[r2SCAN] Bi1 In1 Pt2 Ti2 [I-42d]: energy spacing of the two uppermost valence bands = 0.00 eV